Computed values

[vdW-DF2] In2S3 in R-3c, copper replacing indium, 1 in 12: M_tot per cell = 1.999 μ_B, largest single-site spin moment (m_max) = 0.477 μ_B
[HISS] SrCa2Cu9 in C2/m, (100) slab, 8.4 Å film (remark: doubtful: it includes the strain energy of another functional's geometry): surface formation energy = 0.8 J/m^2
[GAM] GdCo9Si2 in I4_1/amd, iron replacing cobalt (12-fold site), 1 in 18 (remark: doubtful: it includes the strain energy of another functional's geometry): substitution energy = -0.2 eV
[optB88-vdW] Ti3Sn in Pm-3m, arsenic replacing titanium, 1 in 24 (remark: doubtful: it includes the strain energy of another functional's geometry): substitution energy = -0.7 eV